First-principles data

[PBEsol] ordered Sn₀.₇Si₀.₃ in R3m, No. 160: enthalpy of formation = 0.1 eV atom⁻¹